{"formula": "rhombohedral Pt2Sn3", "sg": "No. 167", "case": "(10-11) surface plane, thickness t = 8.3 Å", "xc": "hybrid DFT (HSE06)", "work function [eV]": 4.39}